Computed values

[r2SCAN] Nb2PdPt6 intermetallic (space group C2/m, no. 12): magnitude of CQ(Pd) = 120 MHz, frequency of the uppermost Pd NQR line = 35.2 MHz
[r2SCAN] CaCuAlSi2 (space group I-4m2): magnitude of CQ(Cu) = 9.02 MHz, frequency of the uppermost Cu NQR line = 4.51 MHz, Vzz at the Al nucleus = -1.28 ×10²¹ V/m², (Vxx − Vyy)/Vzz at the Al site = 0.00, magnitude of CQ(Al) = 4.53 MHz, frequency of the uppermost Al NQR line = 1.36 MHz
[r2SCAN] SrCu5In2 intermetallic (space group Immm, no. 71): magnitude of CQ(In) = 257 MHz, frequency of the uppermost In NQR line = 42.8 MHz
[r2SCAN+rVV10] NbVSe5 (niobium vanadium selenide) (space group P2_1/m, no. 11): magnitude of CQ(V) = 1.20 MHz, frequency of the uppermost V NQR line = 0.235 MHz
[r2SCAN+U] CaCrO3 (calcium chromium oxide) (space group P-1, no. 2): magnitude of CQ(Cr) = 20.5 MHz, frequency of the uppermost Cr NQR line = 11.2 MHz
[r2SCAN+rVV10] Rb2PtAs2S6 (space group P-3): magnitude of CQ(As) = 147 MHz, frequency of the uppermost As NQR line = 73.5 MHz, Vzz at the S nucleus = -18.3 ×10²¹ V/m², (Vxx − Vyy)/Vzz at the S site = 0.67, magnitude of CQ(S) = 30.6 MHz, frequency of the uppermost S NQR line = 16.4 MHz
[r2SCAN] CaMgP (calcium magnesium phosphide) (space group I4/mmm, no. 139): magnitude of CQ(Mg) = 4.73 MHz, frequency of the uppermost Mg NQR line = 1.41 MHz, Vzz at the P nucleus = 0.70 ×10²¹ V/m², (Vxx − Vyy)/Vzz at the P site = 0.00
[r2SCAN] Mg2ZrZn6 intermetallic (space group P6/mmm, no. 191): magnitude of CQ(Zr) = 8.66 MHz, frequency of the uppermost Zr NQR line = 2.60 MHz, Vzz at the Zn nucleus = -6.40 ×10²¹ V/m², (Vxx − Vyy)/Vzz at the Zn site = 0.56, magnitude of CQ(Zn) = 18.9 MHz, frequency of the uppermost Zn NQR line = 5.37 MHz